Calculated properties

Q: What does r2SCAN-D4/SMD//B3LYP-D4 give for the aqueous cleavage of the Ge-Ge bond of Ge(GeH3)(OH)2-GeH3 (a cluster model of germanium) by OH⁻ (6 further explicit waters, etchant at 1 mol/L, associative path) (remark: this method missed its lab check)?
A: The Gibbs free energy change from the separated reactants to the product complex at 25 °C is -17.4 kJ/mol.

Task: estimate the LC-ωPBE-D3(BJ)/SMD//B3LYP-D4 result for the aqueous cleavage of the Y-O bond of Y(OH)2(H2O)-OSi(OH)3 (a cluster model of a silicate of Y) by OH⁻ (3 further explicit waters, etchant at 1 mol/L, hydrolysis) (remark: this method missed its lab check; includes the metal's uptake of water; the metal may hold too few waters; forms with a further bridge, which can be much lower, were left out).
Answer: Gibbs free energy change from the separated reactants to the product complex at 25 °C -42.6 kJ/mol

Task: estimate the PBE0-D3(BJ)/SMD//B3LYP-D4 result for the breaking of the Si-P bond of Si(OH)3-PH2 by H2O in water, with Si(OH)3-PH2 as a cluster model of P-doped silicon (3 further explicit waters, in pure water, associative path) (remark: this method missed its lab check).
Answer: Gibbs free energy change from the separated reactants to the product complex at 25 °C -62.7 kJ/mol

Q: What does ωB97M-V/SMD//B3LYP-D4 give for the aqueous AlCl2(H2O)-NHAl(OH)2(H2O) + HF2⁻ reaction (Al–N cleavage, AlN cluster model) (3 further explicit waters, etchant at 1 mol/L, a path on which the metal first binds the new group) (remark: this method missed its lab check; includes the metal's uptake of water; the metal may hold too few waters; forms with a further bridge, which can be much lower, were left out)?
A: The Gibbs free energy change from the separated reactants to the product complex at 25 °C is -113.7 kJ/mol.

Task: estimate the r2SCAN-D4/SMD//B3LYP-D4 result for the aqueous cleavage of the Si-Si bond of SiHF2-SiH3 (a cluster model of silicon) by NH2O⁻ (3 further explicit waters, etchant at 1 mol/L, associative path) (remark: this method missed its lab check).
Answer: Gibbs free energy change from the separated reactants to the product complex at 25 °C -159.9 kJ/mol

Q: What does ωB97M-V/C-PCM//B3LYP-D4 give for H3PO4 attack on a Si(OSiH3)(OH)2-OSiH3 cluster representing SiO2 with Si–O bond rupture in aqueous medium (6 further explicit waters, etchant at 1 mol/L, associative path) (remark: this method missed its lab check)?
A: The Gibbs free energy change from the separated reactants to the product complex at 25 °C is 42.2 kJ/mol.

Task: estimate the ωB97M-V/SMD//B3LYP-D4 result for the Ge–Si bond oxidation reaction between GeH(OH)2-SiH3 (cluster representation of SiGe) and the aqueous H2O2/HCl system (3 further explicit waters, etchant at 1 mol/L, its parts already together, multistep oxidation) (remark: this method missed its lab check).
Answer: Gibbs free energy change from the separated reactants to the product complex at 25 °C -453.0 kJ/mol

Task: estimate the PBE0-D3(BJ)/SMD//B3LYP-D4 result for Si-Si bond cleavage in Si(OH)3-SiH2F (a cluster model of silicon) by OH⁻ in aqueous solution (3 further explicit waters, etchant at 1 mol/L, associative path) (remark: this method missed its lab check).
Answer: Gibbs free energy change from the separated reactants to the product complex at 25 °C -118.1 kJ/mol

Task: estimate the ωB97M-V/SMD//B3LYP-D4 result for the aqueous cleavage of the Ge-Ge bond of Ge(GeH3)(OH)2-GeH3 (a cluster model of germanium) by F⁻ (4 further explicit waters, etchant at 1 mol/L, associative path) (remark: this method missed its lab check).
Answer: Gibbs free energy change from the separated reactants to the product complex at 25 °C 39.3 kJ/mol

Task: estimate the DLPNO-CCSD(T)/CBS//B3LYP-D4 plus ωB97M-V/SMD solvation result for the aqueous cleavage of the Si-O bond of Si(OH)F2-OH by HF with HCl (3 further explicit waters, etchant at 1 mol/L, its parts already together, associative path) (remark: this method missed its lab check).
Answer: Gibbs free energy change from the separated reactants to the product complex at 25 °C -5.5 kJ/mol

Task: estimate the r2SCAN-D4/SMD//B3LYP-D4 result for the aqueous cleavage of the In-O bond of In(OH)2(H2O)-OIn(OH)2(H2O) (a cluster model of In2O3) by H3PO4 (3 further explicit waters, etchant at 1 mol/L, a path on which the metal first binds the new group) (remark: this method missed its lab check; includes the metal's uptake of water; the metal may hold too few waters; forms with a further bridge, which can be much lower, were left out).
Answer: Gibbs free energy change from the separated reactants to the product complex at 25 °C -102.0 kJ/mol

Task: estimate the ωB97M-V/SMD//B3LYP-D4 result for the aqueous cleavage of the Ga-O bond of Ga(OH)2(H2O)-OSn(OH)3 (a cluster model of an oxide of In, Ga, Zn or Sn, such as IGZO or ITO) by oxalic acid (3 further explicit waters, etchant at 1 mol/L, a path on which the metal first binds the new group) (remark: this method missed its lab check; includes the metal's uptake of water; the metal may hold too few waters; forms with a further bridge, which can be much lower, were left out).
Answer: Gibbs free energy change from the separated reactants to the product complex at 25 °C -122.4 kJ/mol

Task: estimate the PBE0-D3(BJ)/SMD//B3LYP-D4 result for the cleavage of the Ge–O bond of the germanium silicate cluster model GeF3-OSi(OH)3 by HF2⁻ in water (3 further explicit waters, etchant at 1 mol/L, associative path) (remark: this method missed its lab check).
Answer: Gibbs free energy change from the separated reactants to the product complex at 25 °C -87.7 kJ/mol

Task: estimate the LC-ωPBE-D3(BJ)/SMD//B3LYP-D4 result for the Si(OSiH3)(OH)2-OH + HF2⁻ + NH4⁺ reaction (aqueous, Si-O cleavage, SiO2 cluster model) (3 further explicit waters, etchant at 1 mol/L, its parts already together, associative path) (remark: this method missed its lab check).
Answer: Gibbs free energy change from the separated reactants to the product complex at 25 °C 14.1 kJ/mol

Q: What does r2SCAN-D4/SMD//B3LYP-D4 give for the reaction Si(OH)3-OAl(OH)2(H2O) + H2O assisted by H3PO4 (aqueous Si–O cleavage, Al silicate cluster model) (3 further explicit waters, etchant at 1 mol/L, associative path) (remark: this method missed its lab check; includes the metal's uptake of water; the metal may hold too few waters; forms with a further bridge, which can be much lower, were left out)?
A: The Gibbs free energy change from the separated reactants to the product complex at 25 °C is -22.0 kJ/mol.

Q: What does PBE0-D3(BJ)/SMD//B3LYP-D4 give for the aqueous cleavage of the Si-O bond of Si(OH)F2-OSiH3 (a cluster model of SiO2) by water (6 further explicit waters, in pure water, associative path) (remark: this method missed its lab check)?
A: The Gibbs free energy change from the separated reactants to the product complex at 25 °C is 8.6 kJ/mol.

Q: What does r2SCAN-D4/SMD//B3LYP-D4 give for the aqueous cleavage of the Si-O bond of Si(CH(CH3)2)(OH)2-OSiH3 (a cluster model of a low-k film or a silane's monolayer) by water (helped by H3PO4) (3 further explicit waters, etchant at 1 mol/L, associative path) (remark: this method missed its lab check)?
A: The Gibbs free energy change from the separated reactants to the product complex at 25 °C is 28.0 kJ/mol.

Task: estimate the ωB97M-V/SMD//B3LYP-D4 result for the aqueous cleavage of the Si-O bond of Si(CH=CH2)(OH)2-OSiH3 (a cluster model of a low-k film or a silane's monolayer) by water (helped by H3PO4) (3 further explicit waters, etchant at 1 mol/L, associative path) (remark: this method missed its lab check).
Answer: Gibbs free energy change from the separated reactants to the product complex at 25 °C 35.5 kJ/mol

Q: What does r2SCAN-D4/SMD//B3LYP-D4 give for the aqueous cleavage of the Sn-O bond of Sn(OH)3-OZn(OH)(H2O)2 (a cluster model of an oxide of In, Ga, Zn or Sn, such as IGZO or ITO) by water (3 further explicit waters, in pure water, hydrolysis) (remark: this method missed its lab check; includes the metal's uptake of water; the metal may hold too few waters; forms with a further bridge, which can be much lower, were left out)?
A: The Gibbs free energy change from the separated reactants to the product complex at 25 °C is -83.9 kJ/mol.

Q: What does ωB97M-V/C-PCM//B3LYP-D4 give for hydrolytic cleavage of the silicon–oxygen bond of the SiO2 model compound SiF3-OSi(OH)F2 by H2O in an aqueous medium (3 further explicit waters, in pure water, associative path) (remark: this method missed its lab check)?
A: The Gibbs free energy change from the separated reactants to the product complex at 25 °C is 5.4 kJ/mol.

Task: estimate the PBE0-D3(BJ)/SMD//B3LYP-D4 result for the GeH2(OH)-SeGeH3 + H2O2 reaction in water (Ge–Se bond oxidation, cluster model of GeSe) (3 further explicit waters, etchant at 1 mol/L, multistep oxidation) (remark: this method missed its lab check).
Answer: Gibbs free energy change from the separated reactants to the product complex at 25 °C -167.5 kJ/mol

Q: What does ωB97M-V/C-PCM//B3LYP-D4 give for the aqueous GeH2(OH)-SiH3 + NH2O⁻ reaction (Ge–Si cleavage, SiGe cluster model) (3 further explicit waters, etchant at 1 mol/L, associative path) (remark: this method missed its lab check)?
A: The Gibbs free energy change from the separated reactants to the product complex at 25 °C is -13.8 kJ/mol.

Q: What does LC-ωPBE-D3(BJ)/SMD//B3LYP-D4 give for the aqueous cleavage of the Si-N bond of Si(OSiH3)(NH2)2-NHSiH3 (a cluster model of silicon oxynitride) by OH⁻ with N(CH3)4⁺ (3 further explicit waters, etchant at 1 mol/L, its parts already together, associative path) (remark: this method missed its lab check)?
A: The Gibbs free energy change from the separated reactants to the product complex at 25 °C is -20.4 kJ/mol.

Q: What does ωB97M-V/C-PCM//B3LYP-D4 give for Zr–O bond cleavage by F⁻ in the zirconium silicate cluster model Zr(OSiH3)2(OH)-OSiH3 in aqueous solution (3 further explicit waters, etchant at 1 mol/L, a path on which the metal first binds the new group) (remark: this method missed its lab check; includes the metal's uptake of water; the metal may hold too few waters; forms with a further bridge, which can be much lower, were left out)?
A: The Gibbs free energy change from the separated reactants to the product complex at 25 °C is -61.5 kJ/mol.

Q: What does DLPNO-CCSD(T)/CBS//B3LYP-D4 plus ωB97M-V/SMD solvation give for the aqueous-phase F⁻ attack that cleaves the Si–N bond of the SiN_x model cluster Si(OH)3-NHSiH3 (2 further explicit waters, etchant at 1 mol/L, associative path) (remark: this method missed its lab check)?
A: The Gibbs free energy change from the separated reactants to the product complex at 25 °C is -15.4 kJ/mol.

Task: estimate the ωB97M-V/SMD//B3LYP-D4 result for HF attack on an In(OH)2(H2O)-NH2 cluster representing InN with In–N bond rupture in aqueous medium (3 further explicit waters, etchant at 1 mol/L, a path on which the metal first binds the new group) (remark: this method missed its lab check; includes the metal's uptake of water; the metal may hold too few waters).
Answer: Gibbs free energy change from the separated reactants to the product complex at 25 °C -15.1 kJ/mol

Task: estimate the DLPNO-CCSD(T)/CBS//B3LYP-D4 plus ωB97M-V/SMD solvation result for the aqueous-phase F⁻ attack that cleaves the Si–N bond of the SiN_x model cluster SiF3-N(SiH3)2 (2 further explicit waters, etchant at 1 mol/L, associative path) (remark: this method missed its lab check).
Answer: Gibbs free energy change from the separated reactants to the product complex at 25 °C -69.1 kJ/mol

Task: estimate the r2SCAN-D4/SMD//B3LYP-D4 result for the aqueous Ga(OH)F(H2O)-OGa(OH)2(H2O) + HF2⁻ reaction (Ga–O cleavage, Ga2O3 cluster model) (3 further explicit waters, etchant at 1 mol/L, a path on which the metal first binds the new group) (remark: this method missed its lab check; includes the metal's uptake of water; the metal may hold too few waters; forms with a further bridge, which can be much lower, were left out).
Answer: Gibbs free energy change from the separated reactants to the product complex at 25 °C -56.6 kJ/mol

Q: What does r2SCAN-D4/SMD//B3LYP-D4 give for the SiH2(GeH3)-GeH3 + H2O2 reaction in water (Si–Ge bond oxidation, cluster model of SiGe) (6 further explicit waters, etchant at 1 mol/L, multistep oxidation) (remark: this method missed its lab check; a structure keeps a stray imaginary mode)?
A: The Gibbs free energy change from the separated reactants to the product complex at 25 °C is -381.9 kJ/mol.

Task: estimate the ωB97M-V/C-PCM//B3LYP-D4 result for the aqueous Zr(OH)F2-OZr(OH)3 + HF2⁻ reaction (Zr–O cleavage, ZrO2 cluster model) (3 further explicit waters, etchant at 1 mol/L, a path on which the metal first binds the new group) (remark: this method missed its lab check; includes the metal's uptake of water; the metal may hold too few waters; forms with a further bridge, which can be much lower, were left out).
Answer: Gibbs free energy change from the separated reactants to the product complex at 25 °C -220.2 kJ/mol

Q: What does LC-ωPBE-D3(BJ)/SMD//B3LYP-D4 give for In-O bond cleavage of the In(OH)2(H2O)-OZn(OH)(H2O)2 cluster for an oxide of In, Ga, Zn or Sn such as IGZO or ITO, by HF2⁻ anion in aqueous solution (3 further explicit waters, etchant at 1 mol/L, a path on which the metal first binds the new group) (remark: this method missed its lab check; includes the metal's uptake of water; the metal may hold too few waters; forms with a further bridge, which can be much lower, were left out)?
A: The Gibbs free energy change from the separated reactants to the product complex at 25 °C is -23.3 kJ/mol.

Task: estimate the r2SCAN-D4/SMD//B3LYP-D4 result for the aqueous cleavage of the Al-O bond of Al(OH)2(H2O)-OAl(OH)2(H2O) (a cluster model of Al2O3) by oxalic acid (3 further explicit waters, etchant at 1 mol/L, a path on which the metal first binds the new group) (remark: this method missed its lab check; includes the metal's uptake of water; the metal may hold too few waters; forms with a further bridge, which can be much lower, were left out).
Answer: Gibbs free energy change from the separated reactants to the product complex at 25 °C -98.3 kJ/mol